Computed values

Q: What does r2SCAN+rVV10 give for a shorted capacitor of polar (Pca21) Hf0.5Zr0.5O2 (001) between W(110) electrodes (8 cation planes thick, ordered alloy, bcc W strained to fit the film, abrupt single-domain model, polarization counted from cubic fluorite, with Pt in place of the metal of the electrode's first plane at its top interface, polarized away from the top interface, at the interface that the polarization points away from) (remark: not checked against measurements; an electrode reconstructed)?
A: The density of atomic contacts across the interface between film-side Zr and electrode-side Pt is 8.8 per nm², the d_min(Zr_film–Pt_electrode) is 3.29 Å and the mean contact distance between the film's zirconium and the electrode's platinum atoms is 3.52 Å.